{"compound": "hexagonal Mn₂Si", "space_group": "P6₃/mmc", "method": "r2SCAN", "interband ε2 (3 eV)": 12, "interband ε2 (5 eV)": 8.2}
{"compound": "orthorhombic BaAlAs₂", "space_group": "Immm", "method": "r²SCAN+rVV10", "interband ε2 (3 eV)": 5.7, "interband ε2 (5 eV)": 12}
{"compound": "monoclinic La₄SiSbSe₂", "space_group": "P2/m", "method": "r²SCAN+rVV10", "interband ε2 (0.5 eV)": 1.3, "interband ε2 (0.75 eV)": 0.92, "interband ε2 (1 eV)": 3.4, "interband ε2 (1.25 eV)": 7.0, "interband ε2 (1.5 eV)": 8.3, "interband ε2 (2 eV)": 6.3}
{"compound": "orthorhombic YNi₅Ga₇", "space_group": "Imm2", "method": "r2SCAN", "interband ε2 (0.5 eV)": 94, "interband ε2 (0.75 eV)": 62, "interband ε2 (1 eV)": 46, "interband ε2 (1.25 eV)": 33, "interband ε2 (1.5 eV)": 24, "interband ε2 (2 eV)": 15}
{"compound": "tetragonal MnRhPt₂", "space_group": "P4/mmm", "method": "r2SCAN", "interband ε2 (0.5 eV)": 150, "interband ε2 (0.75 eV)": 80, "interband ε2 (1 eV)": 56, "interband ε2 (1.25 eV)": 39, "interband ε2 (1.5 eV)": 30, "interband ε2 (2 eV)": 25}
{"compound": "monoclinic Pt₈B₂P", "space_group": "C2/m", "method": "r2SCAN", "interband ε2 (0.5 eV)": 79, "interband ε2 (0.75 eV)": 62, "interband ε2 (1 eV)": 46, "interband ε2 (1.25 eV)": 33, "interband ε2 (1.5 eV)": 25, "interband ε2 (2 eV)": 22}
{"compound": "orthorhombic Y₅MgAu₆", "space_group": "Immm", "method": "r2SCAN", "interband ε2 (0.5 eV)": 109, "interband ε2 (0.75 eV)": 42, "interband ε2 (1 eV)": 22, "interband ε2 (1.25 eV)": 12, "interband ε2 (1.5 eV)": 8.3, "interband ε2 (2 eV)": 6.4}
{"compound": "tetragonal Mg₃Pt₁₂Bi", "space_group": "P4/mmm", "method": "r2SCAN", "interband ε2 (3 eV)": 18, "interband ε2 (5 eV)": 6.0}
{"compound": "Ni5S4", "space_group": "I-42m", "method": "r2SCAN", "interband ε2 (0.5 eV)": 104, "interband ε2 (0.75 eV)": 65, "interband ε2 (1 eV)": 36, "interband ε2 (1.25 eV)": 20, "interband ε2 (1.5 eV)": 12, "interband ε2 (2 eV)": 9.7}
{"compound": "tetragonal BaPd₂InSn", "space_group": "P4/nmm", "method": "r2SCAN", "interband ε2 (3 eV)": 6.0, "interband ε2 (5 eV)": 5.4}
{"compound": "triclinic Ag₂GaTeSe₄", "space_group": "P1", "method": "r²SCAN+rVV10", "interband ε2 (0.5 eV)": 4.3, "interband ε2 (0.75 eV)": 14, "interband ε2 (1 eV)": 7.8, "interband ε2 (1.25 eV)": 3.2, "interband ε2 (1.5 eV)": 3.2, "interband ε2 (2 eV)": 6.6}
{"compound": "Ca3Cu2Al9", "space_group": "Immm", "method": "r2SCAN", "interband ε2 (0.5 eV)": 45, "interband ε2 (0.75 eV)": 45, "interband ε2 (1 eV)": 40, "interband ε2 (1.25 eV)": 36, "interband ε2 (1.5 eV)": 25, "interband ε2 (2 eV)": 25}